First-principles data

r2SCAN+U gives RaSrCuO3 (C2/m) a largest spin moment within a sphere of 0.51 μB.
r²SCAN gives VSb2 (C2/m) a largest spin moment within a sphere of 0.68 μB.
r²SCAN gives tetragonal Mn₂FeIr (I4/mmm, No. 139) a largest spin moment within a sphere of 3.53 μB.
r2SCAN+U gives orthorhombic V₂SiO₄ (Pnma, No. 62) a largest spin moment within a sphere of 2.27 μB, a mean spin splitting in the top 1 eV of filled states of 0.002 eV, a mean spin splitting in the bottom 1 eV of empty states of 0.007 eV and a best other order less best altermagnet of 0.1 meV per magnetic atom.